ZnWO$_3$F$_2$ (space group #63) by r2SCAN meta-GGA => energy above hull 14 meV/atom, cohesive energy 5.24 eV/atom, density 6.30 g/cm³, formation energy with spin-orbit coupling -2.409 eV/atom
CoFeAlO$_4$ (space group #91) by r2SCAN+U => mean electron effective mass 11.00 m_e
caesium sulfamate (space group #62) by r2SCAN shifted to the HSE06 gap => refractive index at 589 nm (along a) 1.57, refractive index at 589 nm (along b) 1.58, refractive index at 589 nm (along c) 1.56
Mg13Mn (space group C2/m) by r2SCAN meta-GGA => states at the Fermi level 0.40 per eV per atom
Cs2KInH6 (space group Fm-3m) by r2SCAN meta-GGA => distance to the next valence band 0.00 eV
KLi$_2$NbSe$_4$ (space group #121) by r2SCAN+rVV10 shifted to the HSE06 gap => refractive index at 589 nm (across c) 2.68, refractive index at 589 nm (along c) 2.75
RaAuF$_6$ (space group #2) by r2SCAN meta-GGA => volume 15 Å³/atom
C7H14Cl2N4O2Zn (space group P-1) by HSE06 hybrid DFT => computed least direct gap 5.79 eV, computed band gap with spin-orbit coupling 5.76 eV
KPbFe$_2$Cl$_8$ (space group #1) by HSE06 hybrid DFT => computed least direct gap 1.85 eV, computed band gap with spin-orbit coupling 1.85 eV
GeV$_4$S$_8$ (space group #119) by r2SCAN meta-GGA (remark: With all its spins parallel, the crystal lies 41 meV per spin above this order in r2SCAN, which is far more than in the model. So its spins don't follow the model, and none of these values can be relied on) => mean spins with what they induce (V) 1.55 μB
Pt$_6$InSn (space group #123), Mössbauer signal from 119Sn nuclei by r2SCAN meta-GGA => isomer shift against CaSnO3 or SnO2 (Sn) 1.45 mm/s, quadrupole splitting (Sn) 0.02 mm/s, field gradient Vzz (Sn) -0.26 ×10²¹ V/m², field gradient's asymmetry (Sn) 0.00
Ca4Mg3Cu2 (space group C2/m) by r2SCAN meta-GGA => mean Bader charge (Ca) 1.18 e, mean Bader charge (Mg) -0.35 e, mean Bader charge (Cu) -1.84 e
Rb$_2$PdCl$_3$F (space group #38) by r2SCAN+rVV10 => energy above hull 5 meV/atom, cohesive energy 3.41 eV/atom, density 3.49 g/cm³
BaPt$_3$Al$_2$ (space group #191) by r2SCAN meta-GGA => unscreened plasma energy of free electrons 5.66 eV, least unscreened plasma energy over polarisations 3.69 eV, lowest plasmon 12.76 eV, plasmonic quality −ε1/ε2 at 633 nm 1.0, sunlight absorbed by an opaque piece 32 %, daylight through a 10 nm film 40 %
Sc$_4$MgPd$_5$ (space group #123) by r2SCAN meta-GGA => volume 17 Å³/atom
C$_6$H$_{16}$Cl$_4$CoN$_2$ (space group #15) by r2SCAN+rVV10 => site moments (Co) 2.49 μB